- Li2SrPbP2 in No. 164: TASK hole conductivity effective mass (directional harmonic mean) 0.269 m0, median photon energy of the optical transitions 3.523 eV
- CaHAs in No. 62: r2SCAN hole conductivity effective mass (directional harmonic mean) 0.299 m0